BiNbO4 (Pnna) by r2SCAN -> bulk modulus 88 GPa
vanadium monoxide (Pmmn, No. 59), start: r²SCAN by spin-polarised G0W0@r2SCAN -> r²SCAN-based G₀W₀ offset of the lowest unoccupied d level above the conduction band edge 0.12 eV
strontium zirconate (010) surface (Imma, No. 74) by r2SCAN -> surface energy γ 1.2 J/m²
YAl$_{3}$S$_{6}$ (P$\bar{3}$1m, No. 162) by r2SCAN+rVV10 -> calculated density 2.69 g cm⁻³, energy above the lowest-energy combination of other phases 80 meV/atom, cohesive energy 4.88 eV per atom
HfZr$_{4}$C$_{4}$ (P$\bar{1}$, No. 2) by r2SCAN -> calculated density 7.54 g cm⁻³, energy above the lowest-energy combination of other phases 1 meV/atom, total density of states (TDOS) at E$_{F}$ 0.25 per eV per atom
SrCO3 (P62) by r2SCAN -> calculated density 2.48 g cm⁻³, energy above the lowest-energy combination of other phases 217 meV/atom, cohesive energy 5.83 eV per atom; vs experiment: SrCO3 (strontianite, Pnma): density = 3.8 g/cm³ (specific gravity)
Mn$_{2}$WO$_{7}$ (Immm, No. 71) by r2SCAN+U+rVV10 -> maximum local magnetic moment 2.41 μB, saturation magnetic polarisation J$_{s}$ 0.00 T, E(lowest non-FM order) − E(FM) -1 meV per magnetic atom
Mn3GaSiTe6 (P31c) by r2SCAN -> bulk modulus 37 GPa
tungsten dioxide (Pbcn, No. 60) by HSE06 -> calculated density 11.05 g cm⁻³, energy above the lowest-energy combination of other phases 64 meV/atom; vs experiment: WO2 (monoclinic, P21/c): density = 10.82 g/cm³ (X-ray density)
Cs4CaCr3I12 (Im-3) by r2SCAN+rVV10 -> shear modulus G 13 GPa, Young's modulus E 32 GPa
BiGaZrO$_{5}$ (C2, No. 5), NSP calculation by r2SCAN+rVV10 -> calculated density 7.29 g cm⁻³, cohesive energy 5.74 eV per atom
K4Mg2OsNbO6F6 (I4/mmm) by r2SCAN+rVV10 -> cell volume per atom 12 Å³ per atom
Zr3TaTc4C4 (Pma2) by r2SCAN -> heat of formation -0.6 eV per atom
Ti$_{2}$Ni$_{3}$Si (P6$_{3}$/mmc, No. 194) by r2SCAN -> shear modulus G 107 GPa, Young's modulus E 272 GPa
orthorhombic beryllium silicon nitride (210) surface (Pna2$_{1}$, No. 33) by r2SCAN (remark: may be polar) -> surface energy γ 2.8 J/m²
Be$_{5}$SiB$_{2}$C (116) surface (I$\bar{4}$m2, No. 119) by r2SCAN -> workfunction 4.7 eV